GaN in the NaCl (B1) structure containing 8.33% zinc and 8.33% tin on the metal sites, unstressed, disorder represented by a single Ga40Zn4Sn4N48 quasirandom cell | r2SCAN meta-GGA (remark: the same calculation in r2SCAN+rVV10 missed its lab check) | ΔE vs. wurtzite (B4) 838.6 meV per formula unit
rocksalt-structured ZnO with substitutional Ce (4.17% of cation sites) and charge-compensating cation vacancies (4.17% of cation sites), unstressed, disorder represented by a single Zn44Ce2O48 quasirandom cell | DFT-LDA (remark: the same calculation in r2SCAN+rVV10 missed its lab check) | ΔE vs. wurtzite (B4) 172.4 meV per formula unit